Calculated properties

| Crystal | Symmetry | Method | Remark | Average altermagnetic spin splitting (HSE06) [eV] |
|---|---|---|---|---|
| Na4MoFe2As4 | #111 | a study of an altermagnet's splitting in HSE06 (with r2SCAN+rVV10's k-mesh correction) | from a coarse k-mesh | 0.178 |
| cesium hexachlorotungstate(IV) (Cs2WCl6) | #139 | a test of r2SCAN+rVV10's magnetic order (no splitting calculated) | - | 0.000 |
| CsFeOS | Ima2 | a study of an altermagnet's splitting in HSE06 (with r2SCAN's k-mesh correction) | - | 0.042 |
| CrHfS3 | #33 | a study of an altermagnet's splitting in HSE06 (with r2SCAN's k-mesh correction) | from a coarse k-mesh | 0.039 |